Simulation summary

Compound	Space group	Method	Formation enthalpy [eV/atom]
LaMo6Se4S4	P1	r2SCAN	-1.0